DFT-r2SCAN run on orthorhombic GaRhSr₆ [Amm2] finished: nearest neighbours (Rh–Ga) = 2.46 Å, nearest neighbours (Sr–Rh) = 2.97 Å, nearest neighbours (Sr–Ga) = 3.32 Å, nearest neighbours (Sr–Sr) = 3.74 Å
r2SCAN+rVV10 run on rhombohedral As₆BaSr₈ [R3̄] finished: nearest neighbours (Sr–As) = 3.07 Å, nearest neighbours (Ba–As) = 3.43 Å
r2SCAN+rVV10 run on C16H18Au2Cl2S2 [P21/c] finished: nearest neighbours (C–H) = 1.08 Å, nearest neighbours (C–C) = 1.39 Å, nearest neighbours (C–S) = 1.79 Å, nearest neighbours (Au–S) = 2.25 Å, nearest neighbours (Au–Cl) = 2.28 Å
DFT-r2SCAN run on tetragonal HSr₉Tl₄ [I4/m] finished: nearest neighbours (Sr–H) = 2.83 Å, nearest neighbours (Sr–Tl) = 3.34 Å